Computed values

HSE06 with spin-orbit coupling where it matters, averaged at 300 K, over all directions run on Zr₆TeS₁₇ (Pm), carriers: holes finished: HSE06 mean hole effective mass mh* = 0.35 m_0
r2SCAN, from the optical spectrum run on Ca₆Ta₇N₁₄ (P1̄) finished: free-carrier plasma frequency ωp = 2.94 eV
r2SCAN, of the electrons alone, at long wavelengths run on Sr2Ga2O5 (Pbca) finished: birefringence Δn = 0.011, optical index n = 1.831
r2SCAN run on BaY₂ZrTe₆ (P3̄1m) finished: volume per atom = 41.2 Å^3/atom
r2SCAN+rVV10 run on Rb₂NiAs₂ (Cmcm) finished: frequency of the lowest Γ-point optical mode = 54 1/cm, highest zone-centre phonon wavenumber with the longitudinal-optical (LO) correction = 332 1/cm
r2SCAN run on AlCr(BO₃)₂ (R3̄) finished: density = 3.94 g/cm3, ΔE vs. competing phases = 1 meV atom⁻¹, E_coh = 6.39 eV atom⁻¹
HSE06 run on Rb2GaAlSn4 (P21) finished: calculated band gap = 0.79 eV
HSE06, on the structure from r2SCAN+U, of the electrons alone, at long wavelengths run on orthorhombic SrCuO₂ finished: birefringence Δn = 0.495, optical index n = 2.057